Li2NbBiO6 in R3, No. 146 | PBE0@PBE | theoretical energy gap 3.52 eV
AsSbSe2Te in P2/m, No. 10 | PBE+D3(BJ) | V/N 25.8 Å³/atom
RbLiTa2O6 in R32, No. 155 | HSE06@PBE | theoretical direct band gap 4.164 eV
Pb3ZrSn2O9 in Pmm2, No. 25 | r2SCAN+rVV10 | electron band mass 0.41 m_0